DFT results

We ran LDA on SnGe2C (R3m) (external pressure of 4 GPa) and found that its calculated energy band gap is 0.00 eV.
When CrAl4 (Im-3m) is calculated with r2SCAN (remark: without LO-TO splitting), the top zone-centre optical mode is 419 cm⁻¹.
When Sc2TiAlN (P4/mmm) is calculated with PBEsol, the B_0 is 132 GPa.
When AlBAsSb (Pmm2) (+4.5% uniaxial strain along [001], other dimensions held) is calculated with BEEF-vdW, the calculated energy band gap is 0.00 eV.